Calculated properties

r2SCAN gives K₂La(NO₃)₅·2H₂O [Fdd2] a rms displacement at 298 K (N, a) of 0.157 Å, a rms displacement at 298 K (N, b) of 0.142 Å, a rms displacement at 298 K (N, c) of 0.147 Å, a rms displacement at 298 K (H, a) of 0.208 Å, a rms displacement at 298 K (H, b) of 0.189 Å and a rms displacement at 298 K (H, c) of 0.213 Å. r2SCAN predicts that BaNiAuP (barium nickel gold phosphide) [P4/nmm] has a field gradient Vzz (Au) of 42.4 ×10²¹ V/m², a field gradient's asymmetry (Au) of 0.00, a quadrupole coupling size (Au) of 561 MHz and a highest NQR line (Au) of 281 MHz.